Compound & Case & Theory & Remark & Result \\
\hline
(0001) face of beta-Si3N4 bearing 6.0 NH2 and 6.0 NH species per square nanometre & N atom (in C9H17HfN2; bonded to 2 C and Hf; accepting an H bond from N; one of 2 alike) of the adsorbed product of the step N-H* + HfCp(NMe2)3 → N-Hf(C5H5)(NMe2)2* + HNMe2, coverage 0.67 × 10¹⁴ cm⁻² & PBEsol ΔSCF on r²SCAN+rVV10 geometries & its lab check passed, but had no case like this; the product may have lower forms & nitrogen 1s ionisation energy referred to the adsorbate-free surface's vacuum level after calibration against a single measured line 402.16 eV; XPS chemical shift of N 1s from the substrate component 1.61 eV \\
amorphous SiO2 surface with F at an areal density of 4.1 atoms/nm² & N atom (bonded to 2 C, and to Si of the surface) of intact adsorbed imidazole, coverage 0.69 × 10¹⁴ cm⁻² & HSE06 ΔSCF on r²SCAN+rVV10 geometries & its lab check passed, but had no case like this; one small patch, and a learned potential made the glass; the surface is metastable, as it has a lower form & nitrogen 1s ionisation energy referred to the adsorbate-free surface's vacuum level after calibration against a single measured line 406.78 eV \\